Calculated properties

the reaction Mo(acac)3* → Mo(acac)2* + acac* on Mo(110) precovered with 8.0 CO per nm², 1.75 nm² cell, acac: acetylacetonate
functional: rev-vdW-DF2
remark: this method missed its lab check on clean surfaces' barriers; a lower path may have been missed
activation barrier from the adsorbed reactant: 0.46 eV